{"compound": "CsTi3O6", "space_group": "C2/m", "system": "double counting: following, kelvin: 600", "method": "r2SCAN+DMFT at 600 K", "proportion of states on the magnetic ions at the poorer edge of the DMFT band gap, defined as 0 if the gap is absent or set by a broad band [%]": 29}